DFT results

monoclinic Ir2PtNiAl4 [Pm], on the lattice of Ir2PtNiSi4 by optB88-vdW -> density of states within about 0.2 eV of the Fermi level 0.417 states/eV per atom
rhombohedral GaInAsSb [R3m] by DFT-PBE -> lowest optical phonon at the zone centre (negative if imaginary) 43.28 cm⁻¹
rhombohedral Al3GaO6 [R32] by rSCAN (remark: doubtful: it includes the strain energy of another functional's geometry) -> energy relative to the R3 order 7.782 meV/atom
cubic CaMg4Y [F-43m] by DFT-PBE -> density of states within about 0.2 eV of the Fermi level 0.696 states/eV per atom
orthorhombic Ti2SiGe [Pmmm], -1.5% biaxial strain in the (001) plane by DFT (LDA) -> density of states within about 0.2 eV of the Fermi level 0.591 states/eV per atom, energy relative to the unstrained cell 4.614 meV/atom, mean in-plane stress, positive in tension -3.683 GPa
cubic NiSnSe [P213] by DFT-PBE -> density of states within about 0.4 eV of the Fermi level 0.369 states/eV per atom
orthorhombic Y2BiTaO7 [Imma] by BLYP -> hole mass (harmonic mean over directions) 2.547 m_e
fcc Pt, at 4 GPa by DFT (r2SCAN) -> density of states within about 0.2 eV of the Fermi level 1.720 states/eV per atom, mean Fermi velocity 4.356 10⁵ m/s, melting point 1711 K; vs measured: Pt (Fm-3m) at ambient pressure: melting point = 1773 °C (approximate)
monoclinic HfZrO4 [P21/c] by DFT-PBE -> shortest distance from Zr to another atom 2.112 Å
cubic W4AlS8 [F-43m] by PET-OMat-S (machine-learned potential) -> volume 18.0 Å³/atom
CdCl2, sheet by DFT-PBEsol -> computed band gap 3.98 eV
tetragonal TaWC2 [P4/mmm] by DFT-PBEsol -> lowest optical phonon at the zone centre (negative if imaginary) 116.0 cm⁻¹